Calculated properties

The Mg–F complex (Mg$_{Si}$–F$_{i}$) in alpha-quartz SiO$_{2}$ (charge -2, spin 1/2, about C1 symmetry, nucleus: O with 2 Si at 1.59 to 1.69 Å, 2.34 Å from the atom with the most spin) was studied in HSE06 hybrid DFT, where its a$_{iso}$(¹⁷O) equals -11.6 MHz, its anisotropic ¹⁷O hyperfine coupling constant b (A∥ = a + 2b) equals -9.81 MHz, its ¹⁷O quadrupole coupling constant equals -4.69 MHz, its η equals 0.27, its N↑ − N↓ in the atom's Voronoi cell equals 0.050 electrons and its s contribution to the site's PAW-sphere spin magnetisation equals 0.002 electrons.